Simulation summary

Calculations on intermetallic Co4Al3Fe in P4/mmm (P4/mmm configuration, 33% heteroatomic pairs) with SevenNet-0 (machine-learned potential) yield an energy relative to the ordered Im-3m structure of -13.30 meV atom⁻¹.